orthorhombic RbAgMnSe2 (Cmme, No. 67) was studied in r²SCAN+rVV10, where its E_above_hull equals 10 meV/atom, its cohesive energy of the solid equals 3.49 eV per atom and its mass per unit volume equals 5.06 g cm⁻³. Within r²SCAN+rVV10, monoclinic Cs2IrCl4F2 (C2/m, No. 12) is found to have a volume per atom of 25.7 Å³/atom. Within r²SCAN, rhombohedral Mn4CrSe8 (R-3m, No. 166) is found to have a product of resistivity and electron mean free path along the least favourable axis of 38.8 ×10⁻¹⁶ Ω m² and a charge-current spin polarization P_j of 100 %. Within r²SCAN, orthorhombic SrPtZn2Ga (Imm2, No. 44) is found to have a real part of the dielectric function at 633 nm of -9.8 and an Im(ε) at 633 nm of 12. Within r²SCAN, ThSiO4 (I41/amd) is found to have an electric field gradient V_zz at O of 4.87 ×10²¹ V/m², an asymmetry parameter η of the O EFG tensor of 0.16, an absolute value of the nuclear quadrupole coupling constant of oxygen of 3.01 MHz and a highest nuclear quadrupole resonance frequency of oxygen of 0.900 MHz. rhombohedral Rh3ZnIn3 (R-3m, No. 166) was studied in r²SCAN, where its n(Rh 4d) per atom summed over filled states equals 8.6, its occupied Rh 4d band centre relative to E_F equals -2.53 eV, its n(Zn 3d) per atom summed over filled states equals 10, its occupied Zn 3d band centre relative to E_F equals -7.29 eV, its n(In 5s) per atom summed over filled states equals 1.0 and its occupied In 5s band centre relative to E_F equals -6.64 eV. monoclinic Co3SnTe5 (P2/m, No. 10) was studied in r²SCAN, where its DOS at E_F equals 0.33 per eV per atom. Within r²SCAN+rVV10, hexagonal Te (P63mc, No. 186) is found to have an average Bader volume of Te of 33.6 Å³. Within r²SCAN, orthorhombic Rb2Al2O(OH)6 (Aea2, No. 41) is found to have an electron effective mass m* of 0.47 m₀. Within r²SCAN, cubic ZrIrPdSn (F-43m, No. 216) is found to have an Ir–Sn nearest-neighbor distance of 2.84 Å, a Zr–Ir nearest-neighbor distance of 2.84 Å and a Zr–Pd nearest-neighbor distance of 2.84 Å. Within r²SCAN+rVV10, monoclinic Cd2Cl3F (C2/m, No. 12) is found to have an in-plane effective electron mass m*_e,∥ of 0.42 m₀, a conduction-band density-of-states effective mass of 0.43 m₀, a CB effective density of states at room temperature of 7.1e+18 cm⁻³, an E_CB2 − E_CB1 of 1.19 eV, a hole effective mass m_h* of 3.5 m₀ and an in-plane effective mass of holes of 3.6 m₀. monoclinic C18H10Cd2N4O12 (C2/m, No. 12) was studied in r²SCAN+rVV10, where its n(N 2p) per atom summed over filled states equals 3.5, its mean energy of the filled nitrogen 2p states measured from the valence band edge equals -4.78 eV, its n(H 1s) per atom summed over filled states equals 0.5 and its mean energy of the filled hydrogen 1s states measured from the valence band edge equals -6.84 eV.